Computed values

r2SCAN+rVV10 run on hydroxylated (101) face of α-cristobalite SiO2 with 4.9 OH nm⁻² present as single silanols, band of the bend of OH bonded to Si (mixed with the Si-O stretch of OH bonded to Si; motion of the slab's own bonds; 5 modes per cell) at the reacting site after the step O-SiMe3* + BCl3 → O-BCl2* + SiMe3Cl (earlier: SiMe3(NMe2) binds at O-H and loses NMe2 as HNMe2), cell area 1.6 nm² (remark: the product may have lower forms) finished: contrib. of named motion to band = 52 %
r2SCAN+rVV10 run on hydroxylated α-Al2O3(0001) surface with 15.3 bridging OH groups per nm², band of the bend of CH bonded to two C and Ru (mixed with the C-C stretch of CH bonded to two C and Ru; wag of CH2 bonded to two C; the highest in wavenumber of 7 such; 2 modes per cell) at the reacting site after the step Ru(chd)(CO)3 → Ru(chd)(CO)2* + CO (chd = 1,3-cyclohexadiene), cell area 1.4 nm² (remark: the product may have lower forms) finished: contrib. of named motion to band = 48 %
r2SCAN+rVV10 run on β-Si3N4(0001) with 6.0 NH2 and 6.0 NH per nm², band of the bend of CH bonded to two C and Ru (mixed with the C-C stretch of CH bonded to two C and Ru; the 3rd highest in wavenumber of 4 such; 2 modes per cell) at the reacting site after the step N-H* + RuCp2 → N-Ru(C5H5)* + CpH, 1.5 nm² cell (remark: the product may have lower forms) finished: contrib. of named motion to band = 48 %
r2SCAN+rVV10 run on amorphous InGaZnO4 with 6.9 OH/nm², band of the bend of OH bonded to Ga and In (the lower in wavenumber of 2 such; one mode per cell) at the reacting site after the step O-GaMe2* + H2O → O-GaMe(OH)* + CH4 (earlier: GaMe3 binds at O-H and loses Me as CH4), cell area 1.2 nm² (remark: one small patch, and a learned potential made the glass; the product may have lower forms) finished: contrib. of named motion to band = 62 %
r2SCAN+rVV10 run on NH2/H-terminated AlN(10-10) (one NH2 on each surface Al, one H on each surface N), band of the rock of NH2 bonded to Al (mixed with the Al-N stretch of NH2 bonded to Al; 4 modes per cell) at the reacting site after the step N-H* + N-Hf(NH2)3* → (N)2Hf(NH2)2* + NH3 (earlier: HfCl4 binds at N-H and loses Cl as HCl, then NH3 replaces the grafted group's Cl with NH2, releasing HCl (three times)), cell area 0.9 nm² (remark: the product may have lower forms) finished: contrib. of named motion to band = 34 %
r2SCAN+rVV10 run on Si(100)-(2×1) with coadsorbed NH2 and H (one pair per dimer, all NH2 along one edge of the dimer row), band of the umbrella of CH3 bonded to C (mixed with the wag of CH2 bonded to C and N; 3 modes per cell) at the reacting site after the step N-H* + Hf(NEtMe)4 → N-Hf(NEtMe)3* + HNEtMe, cell area 1.2 nm² (remark: the product may have lower forms) finished: contrib. of named motion to band = 69 %
r2SCAN+rVV10 run on Ru(0001) with hcp-site O at one-quarter-monolayer coverage in a (2×2) arrangement, band of the rock of CH3 bonded to Pt (mixed with the bend of CH bonded to two C and Pt; 5 modes per cell) at the reacting site after the step Pt(MeCp)Me3 → Pt(MeCp)Me2* + Me*, cell area 1.0 nm² (remark: the product may have lower forms) finished: contrib. of named motion to band = 68 %
r2SCAN+rVV10 run on clean Mo(110), band of the skeletal bend at CH bonded to two C and three Mo (the highest in wavenumber of 5 such; one mode per cell) at the reacting site after the step Pt(MeCp)Me3 → Pt(MeCp)Me2* + Me*, cell area 1.1 nm² (remark: other bonds also changed, which the equation doesn't show; the product may have lower forms) finished: contrib. of named motion to band = 23 %
r2SCAN+rVV10 run on bare Ir(111), band of the bend of CH bonded to two C and Ir (mixed with the C-C stretch of CH bonded to two C and Ir; the highest in wavenumber of 5 such; 2 modes per cell) at the reacting site after the step RuCp2 → Ru(C5H5)* + C5H5*, 1.0 nm² cell (remark: the product may have lower forms) finished: contrib. of named motion to band = 59 %